Computed values

Within HSE06, In_As near the HfO2/In-terminated InAs(001) interface (8.2 Å into the InAs from interface 1, the upper cation-terminated (001) face of InAs against HfO2, at a site bonded to 4 In) (remark: one site in one model; one charge is only metastable; this method missed its lab check) is found to have a vertical transition level relative to the valence band maximum of InAs, q = -1 → -2 of 1.14 eV, a reorganisation energy released in charge state -2 after vertical charge transition from -1 of 0.27 eV, a vertical transition level relative to the valence band maximum of InAs, q = -2 → -1 of 0.64 eV, a reorganisation energy released in charge state -1 after vertical charge transition from -2 of 0.24 eV and an offset ΔQ of the potential energy minima in the configuration coordinate diagram, -1/-2 of 3.9 amu^½ Å.